First-principles data

La3Si2O8F (C2/c) by r²SCAN (remark: without LO-TO splitting) → top zone-centre optical mode 1009 cm-1
cubic antiperovskite ClNa$_{3}$O by r²SCAN (remark: without LO-TO splitting) → top zone-centre optical mode 421 cm-1
GaPd$_{2}$SbTi$_{2}$ (No. 122) by r²SCAN (remark: without LO-TO splitting) → top zone-centre optical mode 263 cm-1
RbMnAs (P4/nmm) by r²SCAN+rVV10 (remark: without LO-TO splitting) → top zone-centre optical mode 226 cm-1